Calculated properties

transition-state theory on HSE06-D3(BJ)//r²SCAN+rVV10 predicts that MoO2Cl2 adsorbed on a full inhibitor layer of (3-aminopropyl)triethoxysilane (bound by APTES + H* → SiC7H18NO2* + C2H6O; 1.4 per nm²) on amorphous SiO2 with 4.1 OH per nm² (1.45 nm² cell, gas at 10 Pa) (remark: not checked against measurements; one patch of a glass that a learned potential made; the slab has a lower form; with estimated vibrations) has a log₁₀ of the equilibrium fractional surface coverage of the undissociated molecule at 400 °C, reactions excluded of -6.7.